Simulation summary

When Cs₂H₂SSe in Pm is calculated with PET-MAD-S 1.6 (machine-learned potential), the mean atomic volume is 32.1 A^3/atom.
When ordered MgSn₀.₅Ge₀.₅N₂ in Pmn2₁ (uniaxial strain ∥ [100]: -1.5%) is calculated with HSE06 hybrid DFT, the mean atomic volume is 12.6 A^3/atom.
When GaAgSc in P6̄m2 is calculated with HSE06 hybrid DFT, the mean atomic volume is 18.7 A^3/atom.
We ran HSE06 hybrid DFT on MoVSi₃Ge in Cm and found that its mean atomic volume is 13.3 A^3/atom.
When Mo₃Ta₃Ge₂Si in P6̄2m is calculated with r2SCAN meta-GGA, the mean atomic volume is 15.6 A^3/atom.
When Hf3SiC in Pm-3m is calculated with DFT-LDA, the mean atomic volume is 16.4 A^3/atom.
When AgCs₄I₃ in Cmmm (at 8 GPa) is calculated with DFT-LDA, the mean atomic volume is 36.0 A^3/atom.
When BiInO₄ in Cmmm (-1.5% isotropic strain within the (001) plane) is calculated with DFT (PBEsol), the mean atomic volume is 13.2 A^3/atom.